Crystal  Symmetry  Functional  Remark  Result
Ga₆In₆As₂PSb₉  P1  PET-MAD-S 1.6+D3(BJ) (machine-learned potential)  -  GH 26.75 GPa; VRH Young's modulus 68.20 GPa; Γ-point frequency of the computational cell's topmost phonon branch 317.3 cm-1; In₂Ga₂AsSb₃–In₂Ga₂PSb₃ mixing energy (Cm endmembers as reference) -0.018 meV/atom; Hill-averaged Poisson ratio 0.275; hardness (Vickers, empirical estimate) 4.040 GPa
WTeMo₂O₁₂  Cm  WC  doubtful: it includes the strain energy of another functional's geometry  WMoO₆–TeMoO₆ mixing energy (Cmm2 endmembers as reference) 0.056 meV/atom